DFT results

According to r2SCAN+rVV10 with HSE06 band edges, a PdCoO2 (0001)/ZnAl2O4 (111) stack (remark: this method failed a lab check: a barrier's change between two metals on one substrate) has a Schottky barrier Φn of 2.39 eV and a Schottky barrier Φp of 3.65 eV.
At the r2SCAN+rVV10 with HSE06 band edges level, monolayer SnSe on Pt(111) (remark: the sheet didn't stay whole; this method failed a lab check: a barrier's change between two contacts, against spectra) shows a Schottky barrier Φn of 0.840 eV and a Schottky barrier Φp of 0.705 eV.